Calculated properties

Mg5Sb (Cmmm), (100) surface, 4.4 Å film; HSE06 hybrid DFT (remark: doubtful: it includes the strain energy of another functional's geometry); E_surf: 0.6 J/m²
Au₂Ag₃Cu₂ (#65), (100) face, 10.2 Å film; EAM (force field); E_surf: 1.1 J/m²
Pb₃Zn₂S₅ (#12), (010) face, 4.1 Å film; DFT (PBEsol); E_surf: 0.2 J/m²
ordered Sc₀.₂In₀.₈N (#8), (010) face, 3.5 Å film; r2SCAN+D3(BJ)-ATM; E_surf: 1.5 J/m²
Y₃Sb₂S (#164), (101̄0) face, 10.8 Å film; r2SCAN meta-GGA; E_surf: 1.4 J/m²
TiNbVIr (#216), (110) face, 10.9 Å film; DFT-LDA (remark: doubtful: it includes the strain energy of another functional's geometry); E_surf: 3.0 J/m²
YbH₂O₂Cl (#11), (010) face, 7.0 Å film; HSE06 hybrid DFT (remark: doubtful: it includes the strain energy of another functional's geometry); E_surf: 0.5 J/m²
Co₃Al (#225), (110) face, 4.0 Å film; r2SCAN meta-GGA; E_surf: 2.2 J/m²